Simulation summary

LAK on r2SCAN geometries predicts that an H atom (neighbours Ga at 1.57 Å (which has 3 O), Zn at 1.66 Å (4 O); nearest O at 2.24 and 2.65 Å) at an O vacancy holding one H (charge 0; as H on metal; the missing O was bonded to 1 In, 2 Ga and 1 Zn; nearest metals Ga at 1.8 Å, Zn at 2.1 Å, In at 2.3 Å, Ga at 2.5 Å and Ga at 3.5 Å) in amorphous multicomponent oxide with In, Ga and Zn cations in a mole ratio of 1:4:1 (remark: not checked against measurements; a learned potential made the glass; it may ionize in a larger cell; this form is never the stable one in HSE06) has a ¹H a<sub>iso</sub> of 8.6 MHz, an A<sub>min</sub>(¹H) (hyperfine principal value of smallest magnitude) of 7.2 MHz, a ¹H HFCC (intermediate-magnitude principal component) of 7.3 MHz and a ¹H hyperfine interaction along the principal axis of strongest coupling of 11.3 MHz.
HISS predicts that one added water molecule (whole or as two hydroxyls) in amorphous In-Ga-Zn oxide (In:Ga:Zn = 2:1:1) (at a site beside a void where it rests at charge 0 as two hydroxyls, with O bonded to In at 2.14 Å, In at 2.14 Å, and O bonded to Zn at 2.06 Å, In at 2.12 Å) (remark: a learned potential made the glass; not checked against measurements, and a related check on crystals missed; one site in one model) has an E<sub>2OH</sub> − E<sub>molecule</sub> of -0.38 eV.
B2GP-PLYP-D3(BJ)//ωB97X-D3(BJ) gives gas-phase negative ion formation via e⁻ + PO<sub>2</sub>F → PO<sub>2</sub> + F⁻ (remark: not checked against measurements) a 0 K thermochemical limit for the reaction of 1.69 eV.
r2SCAN gives C on Si's site next to Mg on Si's site in β-Si3N4 in P63/m (charge -2, C1 symmetry, local vibrational mode: the 3rd highest of 3 found about its light atoms, mostly of atoms other than the defect's C, in a phonon gap) (remark: further local modes may be missing) a modal KE fraction (N neighbour, 1.32 Å from defect C) of 0.35, a modal KE fraction (N neighbour, 1.41 Å from defect C) of 0.21, a modal KE fraction (nearby Si, higher value of 2) of 0.17, a normalised kinetic energy distribution (KED) weight of the Si atom contributing less to the mode out of 2 nearby of 0.10 and a proportion of the vibrational mode's kinetic energy localised on the carbon of the defect of 0.04.
r2SCAN+rVV10//rev-vdW-DF2 gives SiCl<sub>2</sub>I<sub>2</sub>* → SiCl<sub>2</sub>I* + I* on Ru/Si-terminated RuSi(110) with the CsCl structure (remark: not checked against measurements) a reaction energy E<sub>rxn</sub>, non-interacting separate adsorbates of -1.87 eV.
HSE06-D3(BJ)//r2SCAN+rVV10 gives the reaction BuPO3H2 → O2P(OH)Bu* + H* (by O-H scission, opening one of the surface's Si-Si bonds; BuPO3H2 = butylphosphonic acid) on Si(100)-(2×1) with H-Si-Si-H surface dimers (one H per dimer atom) (1.18 nm² surface unit cell) (remark: not checked against measurements) a final-state energy with products adsorbed, relative to reactants at infinite separation of -1.14 eV.
B2GP-PLYP-D3(BJ)//ωB97X-D3(BJ) gives the gas-phase ion-pair formation e⁻ + Sn(OEt) → Sn⁻ + OEt⁺ (rearranged) + e⁻ (remark: not checked against measurements) a 0 K thermochemical limit for the reaction of 8.38 eV.
ωB97X-D3(BJ) predicts that the Zn(C<sub>2</sub>H<sub>5</sub>)<sub>2</sub>···CH<sub>3</sub>CH(CH<sub>3</sub>)OH reactant complex on the gas-phase protonolysis pathway to Zn(CH<sub>3</sub>CH(CH<sub>3</sub>)O)(C<sub>2</sub>H<sub>5</sub>) + C<sub>2</sub>H<sub>6</sub> (spin singlet) has a distance between the H and C atoms that become bonded in the reaction of 3.02 Å and a Mayer bond order of the H–C bond formed in the reaction of 0.00.
HSE06 ΔSCF on r2SCAN+rVV10 geometries predicts that a C atom (in C12H31MoN4; bonded to 3 H and C; C-C 1.54 Å; one of 3 alike) of the adsorbed product of the step O-H* + Mo(NtBu)2(NMe2)2 → O-Mo(NtBu)(NHtBu)(NMe2)2* on α-cristobalite SiO<sub>2</sub>(101) surface with 4.9 single silanol groups per nm² (at a coverage of 0.61/nm²) (remark: its lab check passed, but had no case like this; the product may have lower forms) has a C 1s core ionization energy (relative to the vacuum level of the surface with no adsorbate, calibrated using one experimental peak) of 290.83 eV.
LDA gives polar orthorhombic (Pca21) ZrO2 with Lu on 12.5% of the cation sites and compensating vacancies on 3.12% of the O sites (stress-free, one quasi-random Zr28Lu4O62 cell, single domain, axis 1 the long one and 3 along the polarization as counted from fluorite) (remark: not checked against measurements; the polar phase is strongly distorted; functionals disagree widely; the atoms moved further after the cell was relaxed, which leaves some stress) an e33 of 1.19 C/m².
ωB97M-V//ωB97X-D3(BJ) gives the gas-phase reaction of IrCl(CO)<sub>3</sub> with H<sub>2</sub> giving the oxidative-addition product IrH<sub>2</sub>Cl(CO)<sub>3</sub> (remark: this method missed its lab check on activation energies) an enthalpy of the singlet transition state relative to the separated reactants at 298 K of 41.2 kJ/mol.
LDA predicts that perovskite-phase SrTiO<sub>3</sub> with Cd occupying 1 of the Sr sites in 4 formula units (stress-free, space group Amm2, pseudocubic axes a ≤ b ≤ c) (remark: not checked against measurements; functionals disagree on how polar it is; omits the quantum motion that keeps real SrTiO3 non-polar; includes local shifts around the defects) has an average polar displacement of Ti along a of 0.000 Å, a mean Ti polar displacement along the b axis of 0.031 Å and a site-averaged Ti polar displacement δ<sub>c</sub> of 0.000 Å.
RPBE on r2SCAN+rVV10 geometries predicts that one Na atom on free-standing pristine monolayer GaS (remark: the same calculation in r2SCAN+rVV10 missed its lab check) has an adsorption energy at the most stable site, relative to the isolated atom (positive = bound) of 0.49 eV and an E<sub>TS</sub> (through-sheet penetration, free atom = 0) of 1.80 eV.
PBEsol on rescaled r2SCAN geometries predicts that a substrate-free layer, 0.44 nm thick, parallel to the (0001) plane of tantalum disilicide (TaSi<sub>2</sub>) in P6<sub>2</sub>22, No. 180 (at 300 K, for charge transport in the [11-20] direction in a slab of 2 atomic planes) (remark: not checked against measurements) has a ballistic conductance divided by width (G<sub>b</sub>/W) of 4.01 G₀/nm, a specific ballistic conductance G<sub>b</sub>/A of 0.712 ×10¹⁵ S/m², a Sharvin conductance per unit area relative to the bulk value of 1.90 and a CRTA conductivity divided by the bulk value at identical τ of 2.27.
optB88-vdW//r2SCAN+rVV10 gives the reaction Mo(MeCp)(CO)2(NO) → O* + C8H7MoNO2* (Mo(MeCp)(CO)2(NO) = dicarbonyl(methylcyclopentadienyl)(nitrosyl)molybdenum) on Mo(110) (clean surface) (1.12 nm² surface unit cell) (remark: r2SCAN+rVV10 missed its lab check on barriers; the adsorbed molecule has a nearly broken bond) an activation energy E<sub>a</sub> referenced to the adsorbed state of -0.01 eV.
r2SCAN+rVV10 gives the reaction Ti(acac)2* + 2 F* → Ti vacancy + TiF2(acac)2(g) at a top Ti atom (originally bonded to 4 O and 2 F) on fluorinated anatase TiO<sub>2</sub>(101) with an F coverage of 10.3 nm⁻² (surface unit cell of 1.16 nm²) (remark: not checked against measurements; crowded by its periodic images) an etch product desorption energy of 3.46 eV.